Calculated properties

amorphous SiO2 surface bearing 4.1 OH groups per nm², reaction O-H* + PCl3 → O-PCl2* + HCl, in-plane cell area 1.45 nm², pressure of the gas 10 Pa; transition-state theory on r2SCAN+rVV10 (remark: this method missed its lab check on sticking probabilities; one patch of a glass that a learned potential made; the slab has a lower form); Arrhenius parameter Ea for the rate constant from the adsorbed state at 250 °C: 1.41 eV; log10(ν / s⁻¹) of the reaction out of the adsorbed state at 250 °C: 12.3; log10 of the surface reaction rate constant relative to the adsorbed state, k in s⁻¹, T = 250 °C: -1.3; common logarithm of the rate coefficient for the reverse process (per second) at 250 °C: -0.5; log10 of the reactive sticking coefficient at 250 °C: -12.3